DFT results

formula, symmetry, system, method, calculated VBM–CBM gap [eV]
Ca3InN3, P63/m, "(0001) surface, 7.5 Å film", DFT (PBEsol), 0.93